Computed values

pyroxene-type GaBiO₃, ε_[001] = -2.4%, uniaxial; DFT-HSE06; calculated direct band gap: 3.235 eV
rhombohedral ordered Mg₀.₆Zn₀.₄O (space group R-3m), +1.6% biaxial strain in (0001), no Poisson relaxation; DFT-HSE06; calculated direct band gap: 4.487 eV
tetragonal YBa₂O₃F (space group P4/nmm); DFT-HSE06; calculated direct band gap: 4.941 eV
tetragonal AsNO (space group P-4); DFT-HSE06; calculated direct band gap: 3.456 eV